First-principles data

1. gaseous CH2=CMeCOOMe, name: methyl methacrylate: ωB97M-V//ωB97X-D3(BJ) cation relaxation energy (E_relaxed − E_neutral geometry) -0.45 eV
2. amorphous InGaZnO4 (cooled at 270 K/ps), O atom (neighbours In at 2.09 Å (which has 5 O), In at 2.20 Å (6 O), In at 2.36 Å (5 O), In at 2.50 Å (6 O); 3.47 Å from the defect) at an O vacancy holding one H (charge 0; as H on metal; the missing O was bonded to 1 In, 1 Ga and 2 Zn; nearest metals Zn at 1.7 Å, In at 2.1 Å, Ga at 2.3 Å, Zn at 2.4 Å and In at 3.4 Å): HSE06 on r2SCAN geometries (remark: not checked against measurements; a learned potential made the glass; it may ionize in a larger cell; this form is never the stable one in HSE06) ¹⁷O a_iso -47.8 MHz, smallest-magnitude ¹⁷O A-tensor principal component -39.4 MHz, ¹⁷O hyperfine tensor eigenvalue of second-largest magnitude -39.6 MHz, largest-magnitude principal value of the ¹⁷O hyperfine tensor -64.6 MHz
3. amorphous oxide of In and Ga in the atomic ratio 2:1, In atom (neighbours O at 2.04, 2.06, 2.14, 2.28 and 2.30 Å; nearest metal Ga at 3.29 Å; 5.08 Å from the defect) at an O vacancy (charge +1; the missing O was bonded to 1 In and 2 Ga; nearest metals Ga at 2.1 Å, Ga at 2.5 Å, In at 2.6 Å, In at 3.3 Å and Ga at 3.3 Å): LAK on r2SCAN geometries (remark: a learned potential made the glass; it may ionize in a larger cell; this form is never the stable one in HSE06) s-orbital spin population in the atom's PAW sphere 0.008 electrons, p-electron spin moment of the atom within its PAW sphere 0.003 electrons, d spin density integrated over the atom's PAW sphere 0.001 electrons
4. F-terminated Si(111) with one F per top-layer Si atom, etch step (*Si)3Si• + Br2(g) → (*Si)3SiBr + Br(g) (the dangling bond taking Br from Br2), 1.15 nm² slab cell: HSE06-D3(BJ)//r2SCAN+rVV10 with a ωB97M-V cluster correction (remark: r2SCAN+rVV10 missed its lab check on barriers; no saddle was found; semilocal DFT tends to lower or remove radicals' barriers; the barrier from the intact adsorbed state is unknown) overall activation barrier including product desorption (maximum energy increase from any state to a subsequent one) 0.07 eV
5. H interstitial in amorphous In-Ga-Zn-O (In:Ga:Zn = 1:3:6), EF = E_CBM, μ = ½E(H2): DD-PBE0 (remark: a learned potential made the glass; the activation energy is too high, to judge by measurements) sample-to-sample standard deviation of the sum of the lowest formation energy and the long-range migration barrier, charge state +1 0.09 eV
6. gas-phase reaction Nb(CH3O)5 → Nb(CH3O)3(HCHO) + CH3OH: ωB97M(2)//PBE0-D3(BJ) (remark: not checked against measurements) ΔHr(T = 298 K) 157.4 kJ/mol
7. isolated neutral Ar–Ni diatomic system, energies in the center-of-mass system, classical scattering by the repulsive branch of the lowest state identified: scalar-relativistic PBE0 (remark: not checked against measurements) MTCS at 100 eV 3.01 Å², MTCS at 300 eV 1.80 Å², MTCS at 1000 eV 0.969 Å², MTCS at 3000 eV 0.465 Å²
8. reaction cyclo[CH(SiCl2)CHCHCHCH]* → (Cp)* + SiCl2* on Ni/Si-terminated NiSi(010) (axes b < a < c): r2SCAN+rVV10//rev-vdW-DF2 (remark: not checked against measurements) reaction energy with each species adsorbed separately -0.33 eV
9. Si adatom layer on Si-terminated Mo5Si3(110), slab cell with a surface area of 1.01 nm²: RPBE//rev-vdW-DF2 (remark: not checked against measurements; at best metastable in rev-vdW-DF2; lies above a mixture of thinner and denser layers in rev-vdW-DF2) adlayer formation energy per adsorbate at 15.9/nm², with gaseous SiH4 and H2 as reference states 0.14 eV
10. hydroxylated α-cristobalite SiO2(101) with 4.9 single silanols per nm², reaction O-InMe2* + O3 → O-InMe(CH2-OOOH)* (oxidant's insertion; following O-H* + InMe3 → O-InMe2* + CH4; the grafted In is bonded to one O and one OH of the surface), in-plane supercell area 1.63 nm²: ωB97M-V//r2SCAN+rVV10 (remark: not checked against measurements; one determinant describes ozone poorly) ETS relative to separated reactants 0.71 eV, backward reaction barrier 2.82 eV
11. lithium- and titanium-codoped wurtzite GaN, with 2.08% and 4.17% of cation sites occupied, respectively, zero stress, one Ga45Ti2LiN48 special quasirandom structure (SQS), single-domain: r2SCAN+rVV10 (remark: not checked against measurements) piezoelectric stress constant e33 0.83 C m⁻², piezoelectric stress constant e31 -0.42 C m⁻², piezoelectric stress constant e15 -0.29 C m⁻², clamped-film piezoelectric coefficient e31,f -0.65 C m⁻²
12. breaking of the Si-N bond by HF2⁻(aq) in SiN_x modeled as the cluster Si(NHSiH3)F2-NHSiH3, plus 3 explicit H2O, etchant conc. 1 M, proceeding associatively: PBE0-D3(BJ)/SMD//B3LYP-D4 (remark: this method missed its lab check; the change with temperature is unreliable; ωB97M-V's Si-N barriers are far below those from measured etch rates) per-bond log10 TST rate (rate in s⁻¹) for 1 M etchant at T = 80 °C 6.4
13. SiMe3(OEt) adsorbed on bare Ru(0001), molecular adsorption, coverage 0.99 nm⁻²: r2SCAN+rVV10 (remark: this method missed its lab check; at best metastable, as a reacted form is lower in r2SCAN+rVV10) binding energy to the surface (negative if bound) -1.14 eV
14. Al-terminated CsCl-type NiAl(100) with one adsorbed Al atom per cell, 131 Å² surface supercell: LAK + Boltzmann transport (remark: the same calculation in r2SCAN missed its lab check on pure metals) 1 − p, with p the Fuchs specularity parameter (0 for specular reflection) 0.279, (ρ − ρ_bulk)·d per surface of a thick film 3.15 μΩ cm nm, σd (diffuse scattering, per defect) 33.8 Å², rise in ρd above the clean-surface value, normalised to one defect per nm² 3.82 μΩ cm nm
15. ion-pair production in the gas phase (e + MgBr(OH) → Mg(OH)⁺ + Br⁻ + e): B2GP-PLYP-D3(BJ)//ωB97X-D3(BJ) (remark: not checked against measurements) thermodynamic energy threshold E_thr at 0 K 8.36 eV
16. removal of one iodine atom from an isolated MoO2I molecule to leave MoO2: B2GP-PLYP-D3(BJ)//ωB97X-D3(BJ) (remark: not checked against measurements) bond dissociation energy (BDE) at 0 K 3.39 eV
17. wet-etch step in which HCl in water breaks the Ga-N bond of the GaN cluster model GaCl2(H2O)-NH2, reactants plus 3 explicit H2O, preformed etchant complex conc. 1 M, incoming group attaches to the metal first: ωB97M-V/SMD//B3LYP-D4 (remark: this method missed its lab check; includes the metal's uptake of water; the metal may hold too few waters) ΔEel(separated reactants → reactant complex) -61.0 kJ/mol, electronic energy of the first saddle point (Ga–Cl bond formation) measured from the separated reactants -45.8 kJ/mol, electronic energy change from separated reactants to the intermediate in which the metal has gained a ligand other than water and the bond is still intact -69.0 kJ/mol, electronic energy of TS2 (Ga-N bond cleavage and H transfer) relative to the separated reactants -14.3 kJ/mol, relative electronic energy of the product complex (separated reactants set to zero) -82.0 kJ/mol
18. gas-phase dissociative ionization e⁻ + SnMe2(tBu) → SnMe2 + tBu⁺ + 2 e⁻: B2GP-PLYP-D3(BJ)//ωB97X-D3(BJ) (remark: not checked against measurements) thermodynamic energy threshold E_thr at 0 K 7.99 eV
19. perovskite BaTiO3 with 1 Ba substituting for Ti and 1 O vacancy per 8 formula units, most stable of the configurations tested, unstressed: HSE06 on r2SCAN+rVV10 geometries (remark: not checked against measurements) energy relative to 0.875 perovskite BaTiO3 + 0.25 rock-salt BaO 130.0 meV per formula unit
20. the gas-phase dissociative ionization e⁻ + GeCl4 → GeCl3⁺ + Cl + 2 e⁻: r2SCAN-D4//ωB97X-D3(BJ) (remark: not checked against measurements) thermodynamic energy threshold E_thr at 0 K 12.28 eV
21. H-terminated Ge(110) except at the reaction site, reaction GeCl4(g) → GeCl3* + Cl* (dissociative adsorption) at two bonded surface atoms (bare Ge and bare Ge), in-plane supercell area 1.36 nm²: HSE06-D3(BJ)//r2SCAN+rVV10 (remark: not checked against measurements) E_ads of the unreacted molecule (negative = bound) -0.55 eV, reaction energy from separated reactants to product -2.47 eV
22. a shorted capacitor of wurtzite AlN (0001) between TiN(110) electrodes, 8 cation planes thick, rock-salt TiN strained to fit the film, abrupt single-domain model, planes counted from the interface that the polarization points away from: r2SCAN+rVV10 (remark: not checked against measurements; the electrode is strained by up to 6.0%) average cation charge from Bader analysis in cation layer 1 2.39 e, average cation charge from Bader analysis in cation layer 2 2.40 e, average cation charge from Bader analysis in cation layer 3 2.40 e, average cation charge from Bader analysis in cation layer 4 2.40 e, average cation charge from Bader analysis in cation layer 5 2.40 e, average cation charge from Bader analysis in cation layer 6 2.40 e
23. reaction Ti(N(CH3)2)2(NH3)Cl2* → Ti(N(CH3)2)2Cl2* + NH3* on N/Ti-terminated TiN(100): rev-vdW-DF2 (remark: this method puts whole depositions too far uphill) reaction energy with each species adsorbed separately 0.05 eV
24. hydrogenated amorphous carbon (a-C:H) with 36% H (modelled as C96H54), one triplet O2 molecule, at one cell's bottleneck, centred 1.8 Å from the nearest atom of the undisturbed glass, closest contact O to H 1.86 Å: r2SCAN+rVV10 (remark: not checked against measurements; the glass is a bond-switching model; the search can miss sites where the gas takes an electron or reacts; another electronic state may be lower; a lower path may be missing) activation energy of permeability (peak of the lowest-barrier path across the glass, gas-phase reference) 0.81 eV, percolation barrier for diffusion through the glass, measured from the deepest site 1.19 eV, zero-point energy (ZPE) correction to the energy barrier for permeation 0.04 eV
25. β-Si3N4(0001) with surface densities of 6.0 nm⁻² for NH2 and 6.0 nm⁻² for NH, band of the wag of NH2 bonded to two Si (one mode per cell) at the reacting site after the step N-H* + MoF6 → N-MoF5* + HF, 1.5 nm² per periodic cell: r2SCAN+rVV10 (remark: not checked against measurements; the product may have lower forms) infrared intensity I⊥ (per cell, field perpendicular to the surface plane) 13 km/mol
26. isolated neutral H–Ge diatomic system, lowest state found, impact parameter b = 0, vs. Ecm: scalar-relativistic MP2 (remark: not checked against measurements) r_min at 1000 eV 0.1647 angstrom, r_min at 3000 eV 0.0843 angstrom
27. In2O3 (Ia-3) with Nb on 6.25% of the In sites (1.9×10²¹ cm⁻³), periodic array of neutral dopants, site beside 6 O, at the undoped r2SCAN lattice, site symmetry 2, no spin-orbit coupling: TASK on r2SCAN geometries (remark: not checked against measurements; another form is close in energy, and other methods may prefer it) EF relative to the CB edge (undoped host, equal number of excess electrons, jellium countercharge) 1.611 eV
28. HCOOH adsorbed on hydroxylated monoclinic HfO2(-111), with 2.3 terminal OH and 2.3 bridging OH per nm², coverage 0.76 per nm², intact: HSE06-D3//r2SCAN+rVV10 (remark: not checked against measurements; at best metastable, as a reacted form is lower in r2SCAN+rVV10) binding energy to the surface (negative if bound) -1.39 eV
29. periclase (MgO), Os_Mg center, ground-state structure at each charge state q: DD-r2SCAN (remark: not checked against measurements) elastic dipole P at charge 0, with Pij = P δij (positive for expansion of the host) 2.6 eV
30. Ge vacancy near the interface of SiO2 on relaxed Si0.75Ge0.25(001), 7.9 Å deep in Si0.75Ge0.25 from interface 1, site coordinated by 1 Ge and 3 Si: HSE (remark: one site in one model; not converged with the cell's size; this method missed its lab check) effective Hubbard correlation energy U of the defect at charge -1 0.42 eV, effective Hubbard correlation energy U of the defect at charge -2 0.58 eV
31. AlN(10-10), with one NH2 on each top Al and one H on each top N, reaction N-AlEt2* + NH3 + NH3 → N-AlEt(NH2)* + C2H6 + NH3 (co-reactant's ligand exchange; following N-H* + AlEt3 → N-AlEt2* + C2H6; the grafted Al is bonded to one N and one NH2 of the surface), 0.93 nm² cell: transition-state theory on r2SCAN+rVV10 (remark: this method missed its lab check on barriers; a higher saddle may lie on the way; a lower path may exist) log10 of the rate constant in s⁻¹ from the adsorbed state at 100 °C -11.8, log10 of the rate constant in s⁻¹ from the adsorbed state at 200 °C -7.1, log10 of the rate constant in s⁻¹ from the adsorbed state at 300 °C -4.1, log10 of the rate constant in s⁻¹ from the adsorbed state at 400 °C -2.0
32. a shorted capacitor of polar (Pca21) ZrO2 (001) between WSi2(110) electrodes, 8 cation planes thick, tetragonal WSi2 strained to fit the film, abrupt single-domain model, polarization counted from cubic fluorite: r2SCAN+rVV10 (remark: this method missed its lab check; the electrode is strained by up to 7.2%; includes any change in the interface's bonding) n-type Schottky barrier for P away from the electrode relative to P toward it -0.68 eV, ferroelectric modulation of the electron barrier height after scaling to a thick film (polarisation away from minus towards the electrode) -0.55 eV, effective electrode screening length (λ_eff) -0.045 angstrom